## clean Rh(111), surface Rh atom (bonded to 9 Rh, and to Cl of the adsorbate; level with the adsorbate-free surface's top heavy atom; one of 10 alike) beside reacted GeCl4 (split into Ge (on Rh) and 4 × Cl (on Rh)), coverage 1.01 × 10¹⁴ cm⁻²
r²SCAN+rVV10 results
remark: other products may be lower
shortest Rh–Rh bond: 2.62 angstrom
longest Rh–Rh bond: 2.74 angstrom
d(Rh–Cl_ads): 2.43 angstrom